First-principles data

gas-phase protonolysis TS for TaH$_{2}$(CH$_{3}$)Cl$_{2}$ + H$_{2}$ → TaH$_{3}$Cl$_{2}$ + CH$_{4}$, singlet path by ωB97X-D3(BJ) -> breaking tantalum–carbon bond distance 2.33 Å, Mayer bond order (MBO) of the Ta–C bond being broken 0.70, breaking-bond distance r(H–H) 0.99 Å, Mayer bond order for the hydrogen–hydrogen bond being cleaved 0.38, r_Ta–H (forming bond) 1.87 Å, Mayer bond order of the forming Ta-H bond 0.50
amine-functionalized monoclinic HfO$_{2}$(001) bearing 3.8 bridging NH$_{2}$ and 3.8 bridging OH groups per square nanometer, F atom (in C5HF6O2; bonded to C; one of 6 alike) of reacted hexafluoroacetylacetone (enol) (split into C5HF6O2 (on Hf) and H (on O)), coverage 0.95 per nm² by PBEsol ΔSCF on r²SCAN+rVV10 geometries (remark: its lab check passed, but had no case like this; the surface is metastable, as it has a lower form; other products may be lower) -> F 1s core-level binding energy (CLBE, from the surface's pre-adsorption vacuum level, aligned to one measured peak) 692.65 eV
HfSSe (S-Hf-Se from the bottom) on HfS$_{2}$ bilayer sliding from AbC AbC to AbC BcA stacking, sites lettered from the bottom, anions in capitals, strained to a common lattice by DFT-LDA (remark: not checked against measurements; the LDA lacks long-range dispersion) -> E$_{b}$ in AbC AbC stacking 12.22 meV Å⁻²
amorphous form of HfOF$_{2}$, reaction Hf(C2H5)* + F* + Zn(C2H5)2(g) → Hf(C2H5)2* + ZnF(C2H5)(g) at a top Hf atom (originally bonded to 6 F), 1.39 nm² cell by ωB97M-V//r²SCAN+rVV10 (remark: not checked against measurements; a state may be metastable; one site of one small amorphous model) -> ligand uptake energy (negative = exothermic) 0.89 eV
homogeneous gas reaction SiH$_{3}$N(CH$_{3}$)$_{2}$ + O → SiH$_{3}$N(CH$_{2}$)(CH$_{3}$) + OH (abstraction by O) by transition-state theory with Eckart tunneling on PBE0-D3(BJ)//ωB97X-D3(BJ) -> log10 of the bimolecular rate constant in cm³/(molecule·s) at 100 °C (high-pressure limit) -9.3, log10 of the bimolecular rate constant in cm³/(molecule·s) at 200 °C (high-pressure limit) -9.6, log10 of the bimolecular rate constant in cm³/(molecule·s) at 300 °C (high-pressure limit) -9.9, log10 of the bimolecular rate constant in cm³/(molecule·s) at 400 °C (high-pressure limit) -10.1
a-GaZnO (Ga:Zn = 1:2), Zn atom (bonded to 4 O at 1.96 to 2.03 Å), defect-free, quenched sample 4 by r2SCAN meta-GGA (remark: such values missed their lab check; a learned potential made the glass) -> ⁶⁷Zn quadrupole coupling C_Q (eQV_zz/h) -13.4 MHz, asymmetry parameter η of the electric field gradient tensor 0.61
wurtzite gallium nitride in P6$_{3}$mc, nickel interstitial, charge 0, atom: N with 1 Ni at 1.87 Å and 3 Ga at 1.88 to 1.96 Å, 1.9 Å from the defect by HSE06 ΔSCF on r²SCAN geometries (remark: such values missed their lab check) -> N 1s binding energy shift with respect to the pristine bulk -0.50 eV
F at a subsurface interstitial site of Si-terminated NiSi$_{2}$(111), the most weakly bound atom of an adsorbed layer of 5.9 F atoms/nm² (3 per cell), with the others left on the surface, most stable site 2.58 to 5.16 Å deep by rev-vdW-DF2 (remark: this method missed its lab check on pure metals) -> energy referenced to fluorine adsorbed on the surface 3.23 eV